- InGaZnO4 (P2/m), N on O's site next to a vacancy of In, Ga and Zn ordered in rows, charge 0, spin 1, on the In site with 6 O at a mean 2.19 Å and the O site with 1 Ga and 3 In at a mean 2.15 Å, about C1 symmetry, nucleus: Zn with 4 O at 1.94 to 2.19 Å and 1 N at 2.13 Å, 2.13 Å from the atom with the most spin: HSE06 (remark: the isotropic part lacks core polarization) smallest-magnitude principal value of the ⁶⁷Zn hyperfine tensor 20.6 MHz, intermediate-magnitude principal value of the ⁶⁷Zn hyperfine tensor 21.0 MHz, largest-magnitude principal value of the ⁶⁷Zn hyperfine tensor 29.7 MHz
- zinc oxide, nearest-neighbor V_Zn–F_O pair, charge 0, spin 1/2, about C1 symmetry, nucleus: Zn with 4 O at 1.94 to 2.00 Å, 2.0 Å from the atom with the most spin, the higher in isotropic coupling's size of 2 such: HSE06 (remark: the isotropic part lacks core polarization) smallest-magnitude principal value of the ⁶⁷Zn hyperfine tensor -17.2 MHz, intermediate-magnitude principal value of the ⁶⁷Zn hyperfine tensor -18.1 MHz, largest-magnitude principal value of the ⁶⁷Zn hyperfine tensor -23.2 MHz